Calculated properties

Crystal & Case & Functional & Remark & Result \\
\hline
amorphous SiO2 with 4.1 F per nm² & etch step (*O)2SiF2 + NF3(g) → (*O)SiF3 + *ONF2 (NF3 breaking the Si-O back bond), at the Si that starts bonded to F at 1.56, F at 1.58, O at 1.60 and O at 1.61 Å, whose 1.61 Å bond breaks, 1.45 nm² cell & transition-state theory on rev-vdW-DF2//r2SCAN+rVV10 & r2SCAN+rVV10 missed its lab check on barriers; a lower path may exist; one patch of a glass that a learned potential made; one site of one small amorphous model; the surface is metastable, as it has a lower form & log₁₀[r(1 Torr, 25 °C)/s⁻¹] for reaction from the gas phase (r per free site) -25.4; log₁₀[r(1 Torr, 250 °C)/s⁻¹] for reaction from the gas phase (r per free site) -13.4; log₁₀[r(1 Torr, 600 °C)/s⁻¹] for reaction from the gas phase (r per free site) -6.8; log10(k/s⁻¹) for barrier crossing from the adsorbed state at 25 °C -18.5; log10(k/s⁻¹) for barrier crossing from the adsorbed state at 250 °C -5.2; log10(k/s⁻¹) for barrier crossing from the adsorbed state at 600 °C 1.9 \\
β-Si3N4(0001) with 6.0 NH2 and 6.0 NH per nm² & reaction N-AlMe(NH2)* + NH3 → N-Al(NH2)2* + CH4 (co-reactant's ligand exchange; following N-H* + AlMe3 → N-AlMe2* + CH4 and then N-AlMe2* + NH3 → N-AlMe(NH2)* + CH4; the grafted Al is bonded to one N and two NH2 of the surface), 1.50 nm² cell & transition-state theory on HSE06-D3(BJ)//r2SCAN+rVV10 with a ωB97M-V cluster correction & r2SCAN+rVV10 missed its lab check on barriers & log10 of the pseudo-first-order rate constant (s⁻¹) for reaction of a free site with the gas at 1 Torr and 100 °C -15.6; log10 of the pseudo-first-order rate constant (s⁻¹) for reaction of a free site with the gas at 1 Torr and 200 °C -11.7; log10 of the pseudo-first-order rate constant (s⁻¹) for reaction of a free site with the gas at 1 Torr and 300 °C -9.1; log10 of the pseudo-first-order rate constant (s⁻¹) for reaction of a free site with the gas at 1 Torr and 400 °C -7.3; log10(k/s⁻¹) from the adsorbed state at 100 °C -11.3; log10(k/s⁻¹) from the adsorbed state at 200 °C -6.4 \\
Ge(111), with one H on each top Ge atom & etch step (*Ge)SiF3 + HCl(g) → *GeH + SiClF3(g) (HCl breaking the last Si-Ge back bond), 1.25 nm² cell & transition-state theory on RPBE//r2SCAN+rVV10 & r2SCAN+rVV10 missed its lab check on barriers & log₁₀[r(1 Torr, 25 °C)/s⁻¹] for reaction from the gas phase (r per free site) -27.2; log₁₀[r(1 Torr, 250 °C)/s⁻¹] for reaction from the gas phase (r per free site) -14.4; log₁₀[r(1 Torr, 600 °C)/s⁻¹] for reaction from the gas phase (r per free site) -7.4 \\
HfF4 (100) surface & ligand transfer F* + SnCl4 → Cl* + SnFCl3, which hands Cl to a top Hf atom (originally bonded to 6 F), surface area of 1.52 nm² per cell & transition-state theory on rev-vdW-DF2//r2SCAN+rVV10 & r2SCAN+rVV10 missed its lab check on barriers; a higher saddle may lie on the way; the products lie above the transition state & log10 of the rate of passing over the activation barrier in s⁻¹ per available site, gas reactant at 1 Torr, 150 °C -0.9; log10 of the rate of passing over the activation barrier in s⁻¹ per available site, gas reactant at 1 Torr, 250 °C -0.7; log10 of the rate of passing over the activation barrier in s⁻¹ per available site, gas reactant at 1 Torr, 350 °C -0.6; log10(k/s⁻¹) from the adsorbed state at 150 °C 6.3; log10(k/s⁻¹) from the adsorbed state at 250 °C 7.4; log10(k/s⁻¹) from the adsorbed state at 350 °C 8.1 \\